Relaxed structures from a DFT study of these cases:
- the etch step (*Ge)(*GeH)2GeCl + Cl2(g) → (*Ge)(*GeH)GeCl2 + *GeHCl (Cl2 breaking the Ge-Ge chain bond) on Ge(110), with one H on each top Ge atom
- the etch step Cl2(g) → Cl (on a further Ge) + Cl (on the site's own Ge and its neighbour Ge), with the surface's Ge-Ge and Ge-Ge (the named bond) parted (the first reaction of Cl2 near the Ge-Ge chain bond of (*Ge)(*GeH)2GeCl) on Ge(110), with one H on each top Ge atom

They can include metastable forms, forms that only their symmetry keeps from distorting, and reference structures, such as a clean host or a free molecule. Many lattices were held, and may come from another functional. Learned potentials proposed many of the starting structures, and made any amorphous part.

A slab (3 Cl, 60 Ge and 23 H atoms), relaxed in r2SCAN+rVV10 with the first 24 atoms held:
86
Lattice="11.9997 0 0 0 11.3135 0 0 0 25" pbc="T T F"
H 2 0.518 6
H 6 0.518 6
H 10 0.518 6
H 0 3.724 6
H 4 3.724 6
H 8 3.724 6
H 2 6.175 6
H 6 6.175 6
H 10 6.175 6
H 0 9.381 6
H 4 9.381 6
H 8 9.381 6
Ge 2 1.414 7.253
Ge 6 1.414 7.253
Ge 10 1.414 7.253
Ge 0 2.828 7.253
Ge 4 2.828 7.253
Ge 8 2.828 7.253
Ge 2 7.071 7.253
Ge 6 7.071 7.253
Ge 10 7.071 7.253
Ge 0 8.485 7.253
Ge 4 8.485 7.253
Ge 8 8.485 7.253
Ge 10.006 0.007 9.243
Ge 11.987 4.239 9.243
Ge 3.998 4.256 9.225
Ge 1.985 5.649 9.232
Ge 6.01 5.654 9.236
Ge 9.993 5.667 9.249
Ge 0 9.892 9.244
Ge 3.993 9.894 9.238
Ge 8.014 9.896 9.242
Ge 1.994 11.312 9.236
Ge 6.005 11.297 9.221
Ge 8.003 4.235 9.26
Ge 1.985 1.42 11.226
Ge 10 1.414 11.242
Ge 6.011 1.467 11.17
Ge 3.983 2.835 11.209
Ge 1.982 7.031 11.246
Ge 6.018 7.048 11.243
Ge 3.991 8.425 11.196
Ge 8.007 8.485 11.243
Ge 11.991 2.846 11.256
Ge 8.025 2.86 11.303
Ge 10.011 7.055 11.27
Ge 11.998 8.488 11.251
Ge 5.942 11.136 12.963
Ge 4.063 4.271 13.187
Ge 3.919 9.809 13.194
Ge 11.972 9.913 13.244
Ge 1.984 11.302 13.204
Ge 9.997 0.071 13.279
Ge 11.995 4.219 13.289
Ge 1.999 5.632 13.272
Ge 9.985 5.649 13.282
Ge 6.08 5.657 13.255
Ge 8.043 9.901 13.261
Ge 8.024 4.165 13.395
Cl 5.732 1.125 14.954
Ge 3.982 2.751 15.098
Ge 2.008 1.359 15.217
Ge 2.008 7.089 15.234
Ge 6.017 7.08 15.234
Ge 10.018 7.126 15.243
Ge 0.019 8.498 15.225
Ge 4.019 8.458 15.219
Ge 7.998 8.49 15.249
Ge 9.97 1.45 15.304
Ge 0.016 2.765 15.26
Ge 8.277 3.196 15.691
H 9.32 4.278 16.1
H 4.536 3.328 16.413
H 4.01 9.427 16.424
H 10.088 0.42 16.453
H 2.131 0.465 16.471
H 0.095 3.672 16.509
H 2.013 6.188 16.493
H 6.01 6.173 16.484
H 10.034 6.286 16.536
H 0.056 9.404 16.478
H 7.978 9.422 16.483
Ge 7.028 2.436 17.868
Cl 6.3 4.495 18.464
Cl 9.108 2.527 18.755

A slab (3 Cl, 60 Ge and 23 H atoms), relaxed in r2SCAN+rVV10 with the first 24 atoms held:
86
Lattice="11.9997 0 0 0 11.3135 0 0 0 27.5" pbc="T T F"
H 2 0.518 6
H 6 0.518 6
H 10 0.518 6
H 0 3.724 6
H 4 3.724 6
H 8 3.724 6
H 2 6.175 6
H 6 6.175 6
H 10 6.175 6
H 0 9.381 6
H 4 9.381 6
H 8 9.381 6
Ge 2 1.414 7.253
Ge 6 1.414 7.253
Ge 10 1.414 7.253
Ge 0 2.828 7.253
Ge 4 2.828 7.253
Ge 8 2.828 7.253
Ge 2 7.071 7.253
Ge 6 7.071 7.253
Ge 10 7.071 7.253
Ge 0 8.485 7.253
Ge 4 8.485 7.253
Ge 8 8.485 7.253
Ge 0.001 4.242 9.237
Ge 4.003 4.243 9.235
Ge 8.001 4.243 9.236
Ge 2.002 5.655 9.236
Ge 6.002 5.657 9.24
Ge 10 5.656 9.237
Ge 0.003 9.903 9.234
Ge 4.003 9.897 9.241
Ge 8.003 9.898 9.24
Ge 2.005 11.312 9.237
Ge 6.002 11.309 9.235
Ge 10.001 11.312 9.237
Ge 2.004 1.405 11.237
Ge 6.003 1.405 11.232
Ge 10.001 1.405 11.235
Ge 0.002 2.82 11.229
Ge 4.005 2.826 11.23
Ge 8.001 2.825 11.23
Ge 1.998 7.07 11.229
Ge 6.004 7.07 11.238
Ge 10.003 7.067 11.23
Ge 0 8.486 11.226
Ge 4.003 8.485 11.241
Ge 8.005 8.486 11.241
Ge 0.001 4.223 13.228
Ge 8.007 4.244 13.223
Ge 4.002 4.263 13.212
Ge 1.989 5.653 13.22
Ge 6.011 5.669 13.247
Ge 10.011 5.651 13.223
Ge 0.003 9.881 13.236
Ge 2.003 11.298 13.231
Ge 6.008 11.297 13.23
Ge 10.009 11.307 13.234
Ge 4.004 9.885 13.253
Ge 8.014 9.887 13.252
Ge 1.984 1.403 15.214
Ge 10.002 1.411 15.217
Ge 6.009 1.495 15.156
Ge 3.96 2.813 15.174
Ge 8.038 2.838 15.217
Ge 11.996 2.804 15.215
Ge 2.002 7.059 15.205
Ge 6.009 7.091 15.232
Ge 10.005 7.06 15.209
Ge 0.004 8.448 15.213
Ge 3.993 8.454 15.233
Ge 8.019 8.46 15.233
H 3.939 3.718 16.449
H 2.016 0.515 16.48
H 9.993 0.505 16.47
H 0.003 3.711 16.469
H 8.044 3.727 16.471
H 1.998 6.139 16.45
H 10.006 6.142 16.456
H 6.014 6.171 16.473
H 3.948 9.349 16.49
H 0.005 9.355 16.469
H 8.061 9.357 16.488
Cl 5.995 0.223 16.951
Cl 5.393 3.827 18.05
Cl 6.796 4.081 19.495

A slab (3 Cl, 60 Ge and 23 H atoms), relaxed in r2SCAN+rVV10 with the first 24 atoms held:
86
Lattice="11.9997 0 0 0 11.3135 0 0 0 27.5" pbc="T T F"
H 2 0.518 6
H 6 0.518 6
H 10 0.518 6
H 0 3.724 6
H 4 3.724 6
H 8 3.724 6
H 2 6.175 6
H 6 6.175 6
H 10 6.175 6
H 0 9.381 6
H 4 9.381 6
H 8 9.381 6
Ge 2 1.414 7.253
Ge 6 1.414 7.253
Ge 10 1.414 7.253
Ge 0 2.828 7.253
Ge 4 2.828 7.253
Ge 8 2.828 7.253
Ge 2 7.071 7.253
Ge 6 7.071 7.253
Ge 10 7.071 7.253
Ge 0 8.485 7.253
Ge 4 8.485 7.253
Ge 8 8.485 7.253
Ge 0.003 4.242 9.239
Ge 4.003 4.249 9.232
Ge 7.99 4.239 9.239
Ge 2.002 5.661 9.239
Ge 5.999 5.664 9.244
Ge 9.993 5.654 9.237
Ge 0.001 9.905 9.229
Ge 4.003 9.888 9.25
Ge 7.993 9.898 9.247
Ge 2.011 11.307 9.228
Ge 5.992 11.312 9.244
Ge 9.995 11.307 9.229
Ge 2.012 1.377 11.238
Ge 10 1.399 11.225
Ge 0.016 2.798 11.218
Ge 3.996 2.814 11.216
Ge 7.998 2.806 11.229
Ge 2.021 7.115 11.2
Ge 5.969 7.095 11.23
Ge 9.997 7.08 11.223
Ge -0.001 8.487 11.212
Ge 5.989 1.393 11.27
Ge 7.979 8.492 11.257
Ge 4.003 8.563 11.309
Ge 4.023 4.317 13.146
Ge 0.037 4.222 13.196
Ge 8.019 4.263 13.188
Ge 10.048 5.64 13.192
Ge 1.996 5.715 13.194
Ge 6.029 5.702 13.245
Ge 0.017 9.907 13.193
Ge 2.106 11.194 13.179
Ge 5.808 11.175 13.211
Ge 9.991 11.276 13.201
Ge 7.962 9.898 13.294
Ge 3.947 9.571 13.584
Ge 1.931 1.315 15.136
Ge 6.397 1.234 15.218
Ge 10.059 1.372 15.169
Ge 0 2.779 15.168
Ge 8.177 2.867 15.176
Ge 3.386 3.226 15.214
Ge 10.057 7.049 15.158
Ge 8.047 8.399 15.23
Ge 0.013 8.504 15.171
Ge 1.88 6.957 15.305
Ge 6.127 6.903 15.365
H 2.796 4.287 16.154
H 1.359 5.923 16.336
Ge 3.999 7.704 16.265
H 6.544 5.797 16.369
H 10.085 6.142 16.413
H 11.97 9.396 16.435
H 10.018 0.52 16.457
H 2.072 0.571 16.482
H 0.025 3.637 16.454
H 8.114 3.663 16.487
H 8.216 9.183 16.54
Cl 5.065 2.687 16.653
H 4.003 9.162 16.751
Cl 6.64 11.207 16.915
Cl 3.966 6.559 18.182

A slab (3 Cl, 60 Ge and 23 H atoms), relaxed in r2SCAN+rVV10 with the first 24 atoms held:
86
Lattice="11.9997 0 0 0 11.3135 0 0 0 27.5" pbc="T T F"
H 2 0.518 6
H 6 0.518 6
H 10 0.518 6
H 0 3.724 6
H 4 3.724 6
H 8 3.724 6
H 2 6.175 6
H 6 6.175 6
H 10 6.175 6
H 0 9.381 6
H 4 9.381 6
H 8 9.381 6
Ge 2 1.414 7.253
Ge 6 1.414 7.253
Ge 10 1.414 7.253
Ge 0 2.828 7.253
Ge 4 2.828 7.253
Ge 8 2.828 7.253
Ge 2 7.071 7.253
Ge 6 7.071 7.253
Ge 10 7.071 7.253
Ge 0 8.485 7.253
Ge 4 8.485 7.253
Ge 8 8.485 7.253
Ge 2.002 0 9.239
Ge 9.999 -0.001 9.234
Ge 3.999 4.245 9.236
Ge 7.997 4.245 9.236
Ge 11.998 4.244 9.236
Ge 1.999 5.658 9.237
Ge 5.998 5.659 9.24
Ge 9.998 5.657 9.238
Ge 0 9.902 9.235
Ge 4 9.897 9.241
Ge 8.002 9.898 9.239
Ge 6 11.308 9.234
Ge 2.001 1.409 11.238
Ge 6.001 1.409 11.229
Ge 9.999 1.408 11.229
Ge -0.001 2.824 11.227
Ge 4.001 2.829 11.231
Ge 8 2.828 11.231
Ge 1.997 7.073 11.23
Ge 6.003 7.068 11.241
Ge 9.999 7.067 11.235
Ge 4.002 8.487 11.243
Ge 8.001 8.489 11.24
Ge 11.998 8.49 11.231
Ge 2.001 -0.001 13.24
Ge 10.005 0.003 13.227
Ge -0.001 4.231 13.225
Ge 8 4.231 13.236
Ge 3.999 4.259 13.215
Ge 10.002 5.649 13.23
Ge 1.988 5.655 13.219
Ge 6.007 5.665 13.248
Ge 0.001 9.893 13.238
Ge 6.002 11.29 13.221
Ge 3.992 9.885 13.257
Ge 8.013 9.889 13.251
Ge 5.998 1.499 15.135
Ge 2.004 1.424 15.221
Ge 10.031 1.409 15.217
Ge 0.01 2.819 15.215
Ge 3.974 2.845 15.201
Ge 8.048 2.818 15.237
Ge 1.987 7.06 15.205
Ge 6.001 7.091 15.232
Ge 10 7.068 15.211
Ge 3.98 8.449 15.234
Ge 8.011 8.466 15.235
Ge 11.995 8.457 15.212
H 10.056 0.474 16.444
H 2.017 0.53 16.484
H 0.002 3.726 16.469
H 4.015 3.727 16.464
H 8.02 3.737 16.471
H 1.977 6.143 16.453
H 6.006 6.171 16.479
H 10.012 6.156 16.464
H 3.928 9.334 16.496
H 8.051 9.365 16.49
H 11.996 9.359 16.472
Cl 5.856 0.195 16.941
Cl 8.09 1.227 18.484
Cl 9.767 2.053 19.236

A slab (3 Cl, 60 Ge and 23 H atoms), relaxed in r2SCAN+rVV10 with the first 24 atoms held:
86
Lattice="11.9997 0 0 0 11.3135 0 0 0 27.5" pbc="T T F"
H 2 0.518 6
H 6 0.518 6
H 10 0.518 6
H 0 3.724 6
H 4 3.724 6
H 8 3.724 6
H 2 6.175 6
H 6 6.175 6
H 10 6.175 6
H 0 9.381 6
H 4 9.381 6
H 8 9.381 6
Ge 2 1.414 7.253
Ge 6 1.414 7.253
Ge 10 1.414 7.253
Ge 0 2.828 7.253
Ge 4 2.828 7.253
Ge 8 2.828 7.253
Ge 2 7.071 7.253
Ge 6 7.071 7.253
Ge 10 7.071 7.253
Ge 0 8.485 7.253
Ge 4 8.485 7.253
Ge 8 8.485 7.253
Ge 2 -0.001 9.237
Ge 3.998 4.246 9.235
Ge 7.997 4.244 9.235
Ge 11.997 4.245 9.236
Ge 1.998 5.659 9.238
Ge 5.998 5.659 9.239
Ge 9.996 5.658 9.237
Ge 3.998 9.897 9.24
Ge 7.999 9.898 9.24
Ge 11.998 9.903 9.235
Ge 5.998 11.309 9.234
Ge 9.997 11.312 9.237
Ge 1.999 1.407 11.235
Ge 6 1.407 11.23
Ge 9.998 1.407 11.235
Ge 4 2.826 11.229
Ge 7.998 2.827 11.229
Ge 11.999 2.823 11.227
Ge 1.995 7.073 11.232
Ge 5.998 7.069 11.239
Ge 9.997 7.07 11.232
Ge 3.999 8.489 11.242
Ge 7.996 8.489 11.242
Ge 11.995 8.489 11.23
Ge 8 4.247 13.22
Ge 11.999 4.227 13.226
Ge 3.997 4.261 13.214
Ge 1.987 5.657 13.225
Ge 6.004 5.671 13.248
Ge 10.007 5.651 13.223
Ge 11.994 9.885 13.239
Ge 1.995 11.3 13.229
Ge 6 11.3 13.228
Ge 9.999 11.312 13.235
Ge 3.995 9.887 13.256
Ge 8.007 9.89 13.253
Ge 1.974 1.402 15.214
Ge 9.994 1.419 15.217
Ge 6.003 1.497 15.153
Ge 3.951 2.81 15.178
Ge 8.029 2.844 15.216
Ge 11.991 2.81 15.213
Ge 2.001 7.063 15.211
Ge 6.008 7.095 15.231
Ge 10.004 7.06 15.208
Ge 0.002 8.448 15.214
Ge 3.992 8.458 15.235
Ge 8.019 8.462 15.232
H 1.998 0.51 16.477
H 9.988 0.519 16.475
H -0.001 3.715 16.469
H 3.917 3.712 16.456
H 8.036 3.741 16.466
H 1.992 6.144 16.458
H 10.014 6.144 16.456
H 6.017 6.179 16.475
H 3.944 9.35 16.494
H 8.064 9.343 16.499
H 0 9.353 16.471
Cl 5.995 0.219 16.944
Cl 5.404 3.898 17.99
Cl 6.825 4.305 19.383

A slab (3 Cl, 60 Ge and 23 H atoms), relaxed in r2SCAN+rVV10 with the first 24 atoms held:
86
Lattice="11.9997 0 0 0 11.3135 0 0 0 27.5" pbc="T T F"
H 2 0.518 6
H 6 0.518 6
H 10 0.518 6
H 0 3.724 6
H 4 3.724 6
H 8 3.724 6
H 2 6.175 6
H 6 6.175 6
H 10 6.175 6
H 0 9.381 6
H 4 9.381 6
H 8 9.381 6
Ge 2 1.414 7.253
Ge 6 1.414 7.253
Ge 10 1.414 7.253
Ge 0 2.828 7.253
Ge 4 2.828 7.253
Ge 8 2.828 7.253
Ge 2 7.071 7.253
Ge 6 7.071 7.253
Ge 10 7.071 7.253
Ge 0 8.485 7.253
Ge 4 8.485 7.253
Ge 8 8.485 7.253
Ge 2.002 0 9.238
Ge 10 0 9.237
Ge 3.998 4.246 9.233
Ge 7.998 4.245 9.235
Ge 11.998 4.243 9.238
Ge 1.997 5.659 9.238
Ge 5.999 5.659 9.239
Ge 10 5.657 9.237
Ge 0.001 9.904 9.235
Ge 4 9.898 9.24
Ge 8.004 9.898 9.239
Ge 6.002 11.308 9.233
Ge 1.997 1.405 11.239
Ge 5.999 1.408 11.227
Ge 9.998 1.406 11.235
Ge 3.997 2.824 11.223
Ge 7.999 2.827 11.228
Ge 11.998 2.823 11.231
Ge 1.995 7.073 11.232
Ge 6.001 7.074 11.236
Ge 10.005 7.07 11.232
Ge 0 8.494 11.232
Ge 3.998 8.489 11.241
Ge 8.004 8.487 11.238
Ge 1.998 0.002 13.245
Ge 8.003 4.25 13.217
Ge 11.999 4.223 13.234
Ge 3.997 4.265 13.199
Ge 1.984 5.657 13.225
Ge 6.005 5.67 13.239
Ge 10.011 5.653 13.224
Ge 0.001 9.89 13.245
Ge 8.009 9.885 13.25
Ge 5.998 11.287 13.216
Ge 10.002 11.311 13.238
Ge 3.988 9.885 13.256
Ge 6.008 1.487 15.134
Ge 1.992 1.427 15.232
Ge 10.005 1.42 15.219
Ge 3.979 2.824 15.166
Ge 8.03 2.836 15.205
Ge 11.996 2.82 15.235
Ge 1.996 7.055 15.217
Ge 5.999 7.086 15.228
Ge 10.002 7.066 15.206
Ge 0.003 8.449 15.217
Ge 3.985 8.451 15.234
Ge 8.01 8.457 15.23
H 4.062 3.751 16.421
H 2.033 0.525 16.486
H 9.977 0.513 16.472
H 7.993 3.724 16.463
H 11.988 3.726 16.488
H 1.987 6.134 16.461
H 9.998 6.146 16.452
H 5.999 6.16 16.47
H 3.948 9.343 16.493
H 0.004 9.352 16.475
H 8.047 9.351 16.488
Cl 5.981 0.248 16.954
Cl 2.829 3.538 18.194
Cl 1.682 3.469 19.871

A slab (3 Cl, 60 Ge and 23 H atoms), relaxed in r2SCAN+rVV10 with the first 24 atoms held:
86
Lattice="11.9997 0 0 0 11.3135 0 0 0 27.5" pbc="T T F"
H 2 0.518 6
H 6 0.518 6
H 10 0.518 6
H 0 3.724 6
H 4 3.724 6
H 8 3.724 6
H 2 6.175 6
H 6 6.175 6
H 10 6.175 6
H 0 9.381 6
H 4 9.381 6
H 8 9.381 6
Ge 2 1.414 7.253
Ge 6 1.414 7.253
Ge 10 1.414 7.253
Ge 0 2.828 7.253
Ge 4 2.828 7.253
Ge 8 2.828 7.253
Ge 2 7.071 7.253
Ge 6 7.071 7.253
Ge 10 7.071 7.253
Ge 0 8.485 7.253
Ge 4 8.485 7.253
Ge 8 8.485 7.253
Ge 9.999 -0.001 9.237
Ge 3.998 4.246 9.236
Ge 7.996 4.244 9.236
Ge 11.996 4.244 9.236
Ge 1.997 5.658 9.238
Ge 5.998 5.659 9.239
Ge 9.997 5.658 9.238
Ge 0 9.902 9.235
Ge 4 9.898 9.239
Ge 8.002 9.898 9.24
Ge 2.002 11.311 9.234
Ge 6.001 11.309 9.235
Ge 2.001 1.408 11.228
Ge 5.999 1.409 11.23
Ge 9.999 1.407 11.235
Ge 0 2.823 11.226
Ge 3.999 2.828 11.23
Ge 8 2.827 11.23
Ge 1.997 7.071 11.233
Ge 6.001 7.07 11.238
Ge 10.003 7.069 11.233
Ge -0.001 8.491 11.232
Ge 4 8.486 11.239
Ge 8.002 8.487 11.24
Ge 2 0.001 13.227
Ge 0.003 4.223 13.227
Ge 3.997 4.25 13.222
Ge 8.003 4.25 13.221
Ge 1.99 5.654 13.226
Ge 6 5.664 13.241
Ge 10.012 5.651 13.226
Ge 0.001 9.894 13.238
Ge 5.999 11.289 13.221
Ge 10.001 11.312 13.238
Ge 3.991 9.886 13.251
Ge 8.008 9.886 13.252
Ge 6.002 1.489 15.14
Ge 1.999 1.412 15.216
Ge 10.007 1.42 15.222
Ge 0.005 2.81 15.22
Ge 3.973 2.828 15.207
Ge 8.03 2.832 15.208
Ge 1.996 7.067 15.209
Ge 5.998 7.085 15.227
Ge 10.005 7.066 15.208
Ge 0 8.46 15.214
Ge 3.987 8.459 15.232
Ge 8.011 8.454 15.23
H 2.016 0.481 16.449
H 9.992 0.516 16.48
H 0.007 3.737 16.459
H 4.008 3.715 16.469
H 7.999 3.715 16.472
H 1.986 6.152 16.46
H 5.997 6.165 16.474
H 10.016 6.155 16.461
H 8.044 9.346 16.489
H 0.002 9.365 16.473
H 3.951 9.352 16.492
Cl 5.995 0.25 16.967
Cl 11.985 1.413 18.775
Cl 1.731 2.358 18.894

A slab (3 Cl, 60 Ge and 23 H atoms), relaxed in r2SCAN+rVV10 with the first 24 atoms held:
86
Lattice="11.9997 0 0 0 11.3135 0 0 0 25" pbc="T T F"
H 2 0.518 6
H 6 0.518 6
H 10 0.518 6
H 0 3.724 6
H 4 3.724 6
H 8 3.724 6
H 2 6.175 6
H 6 6.175 6
H 10 6.175 6
H 0 9.381 6
H 4 9.381 6
H 8 9.381 6
Ge 2 1.414 7.253
Ge 6 1.414 7.253
Ge 10 1.414 7.253
Ge 0 2.828 7.253
Ge 4 2.828 7.253
Ge 8 2.828 7.253
Ge 2 7.071 7.253
Ge 6 7.071 7.253
Ge 10 7.071 7.253
Ge 0 8.485 7.253
Ge 4 8.485 7.253
Ge 8 8.485 7.253
Ge 2.01 0 9.225
Ge 4.007 4.245 9.242
Ge 11.988 4.24 9.225
Ge 1.992 5.644 9.225
Ge 6.006 5.66 9.241
Ge 9.99 5.66 9.239
Ge 0.007 9.912 9.227
Ge 4.008 9.901 9.232
Ge 7.997 9.903 9.244
Ge 9.996 11.31 9.238
Ge 6.004 0.008 9.264
Ge 7.991 4.228 9.256
Ge 2.004 1.412 11.213
Ge 9.992 1.392 11.248
Ge 4.002 2.822 11.239
Ge 11.989 2.808 11.198
Ge 1.999 7.065 11.202
Ge 6.017 7.07 11.238
Ge 10.011 7.123 11.201
Ge 0.014 8.516 11.224
Ge 3.996 8.456 11.198
Ge 5.982 1.389 11.315
Ge 7.996 2.805 11.268
Ge 7.999 8.521 11.262
Ge 0.007 4.27 13.133
Ge 2.005 0.007 13.203
Ge 4.039 4.24 13.225
Ge 8.041 4.296 13.206
Ge 2.01 5.634 13.174
Ge 6.022 5.662 13.237
Ge 10.041 5.721 13.176
Ge 3.92 9.801 13.22
Ge 11.993 9.936 13.224
Ge 9.972 0.022 13.28
Ge 7.985 9.885 13.321
Ge 5.913 11.196 13.299
Ge 2.037 1.462 15.147
Ge 0.113 2.89 15.099
Ge 1.949 7.005 15.161
Ge 5.984 7.052 15.222
Ge 10.047 7.117 15.183
Ge 3.945 8.351 15.181
Ge 0.031 8.499 15.174
Ge 10.162 1.461 15.251
Ge 4.02 2.893 15.268
Ge 8.002 8.405 15.262
Ge 8.683 3.391 15.386
Ge 5.573 1.007 15.498
H 9.687 4.446 15.876
H 1.821 0.6 16.403
H 0.149 3.791 16.357
H 1.897 6.095 16.412
Cl 7.47 0.533 16.5
H 10.304 0.62 16.535
H 3.946 3.763 16.531
H 5.929 6.165 16.478
H 10.147 6.277 16.475
H 3.866 9.172 16.47
H 0.077 9.373 16.45
H 8.035 9.211 16.572
Cl 7.156 3.735 16.931
Cl 4.444 0.112 17.169
